Computed values

According to SevenNet-0 (machine-learned potential), Ni$_{12}$InSi$_3$ (P4/mmm) has an elastic tensor component C$_{44}$ of 67.79 GPa, a Hill-averaged Poisson ratio of 0.363, a polycrystalline longitudinal elastic wave velocity v$_l$ of 5.634 km s⁻¹, an isotropic aggregate V$_S$ of 2.609 km s⁻¹ and a Debye temperature from elastic wave velocities of 390.1 K.
At the r2SCAN meta-GGA level, CoPO (P2$_1$3) shows an elastic tensor component C$_{44}$ of 89.11 GPa, a Hill-averaged Poisson ratio of 0.239, a polycrystalline longitudinal elastic wave velocity v$_l$ of 7.747 km s⁻¹, an isotropic aggregate V$_S$ of 4.539 km s⁻¹ and a Debye temperature from elastic wave velocities of 685.1 K.
According to PET-OMAD-S (machine-learned potential), Ga$_2$AlAs$_2$P (P3m1) has an elastic tensor component C$_{44}$ of 31.18 GPa, a Hill-averaged Poisson ratio of 0.268, a Vickers hardness (empirical model) of 5.725 GPa, a polycrystalline longitudinal elastic wave velocity v$_l$ of 5.219 km s⁻¹, an isotropic aggregate V$_S$ of 2.939 km s⁻¹ and a Debye temperature from elastic wave velocities of 348.0 K.
At the MACE-MPA-0 (machine-learned potential) level, MnCo$_2$Ga$_3$ (P4/mmm) shows an elastic tensor component C$_{44}$ of 91.10 GPa, a Hill-averaged Poisson ratio of 0.298, a polycrystalline longitudinal elastic wave velocity v$_l$ of 4.972 km s⁻¹, an isotropic aggregate V$_S$ of 2.665 km s⁻¹ and a Debye temperature from elastic wave velocities of 381.2 K.